Computed values

At the PBEsol ΔSCF on r2SCAN+rVV10 geometries level, a C atom (in C7H6O; bonded to H and 2 C; one of 5 alike) of reacted benzaldehyde (turned into C8H9O (with CH3 from the slab, on Si)) on α-cristobalite SiO2(101) with 2.4 OSiMe3 and 2.4 OH per nm² (coverage 0.61 per nm²) (remark: not checked against measurements; one of several forms of this termination; other products may be lower) shows a core-level C 1s binding-energy shift (relative to C bonded to H and 2 C in gaseous benzaldehyde, 1.39 and 1.39 Å from its heavy neighbours) of -1.69 eV.